First-principles data

Crystal & Space group & Case & Functional & Remark & Result \\
\hline
CsNbF6 (11-20) & R-3 & 8.0 Å film & DFT-PBEsol & - & mean distance to the nearest neighbour 2.039 Å; distance between the film's outermost nuclei 6.879 Å; shortest distance between two atoms 1.884 Å \\
HfMoN2O2 (110) & C2/m & 7.5 Å film & DFT-PBEsol & doubtful: the cells may differ in a second way, such as a distortion that only some of them made, so their differences needn't come from the stated change & surface energy 0.5 J/m2 \\
hcp Ti (0001) & - & 7.0 Å film & LDA (VWN) & - & density of states within about 0.2 eV of the Fermi level 2.146 states/eV per atom \\
NaFeAs (100) & P4/nmm & 9.8 Å film & DFT-PBE & doubtful & mean distance to the nearest neighbour 2.529 Å; distance between the film's outermost nuclei 8.741 Å; shortest distance between two atoms 2.285 Å \\